First-principles data

Br2Cl4Rb2Sn [I4/mmm]; PW91 (remark: doubtful: it includes the strain energy of another functional's geometry); formation energy referenced to the Fm-3m phases of Rb2SnBr6 and Rb2SnCl6 3.708 meV per atom